DFT results

Compound; Symmetry; Case; Method; Result
PaN; Fm-3m; Ta substituting for Pa, 1 in 27; PET-MAD-S 1.6 (machine-learned potential); substitution energy 2.66 eV
AuIn₂(111) surface; Fm3̄m, No. 225; thickness t = 11.3 Å; PBE+D3(BJ); density of states within about 0.2 eV of the Fermi level 0.480 states/eV per atom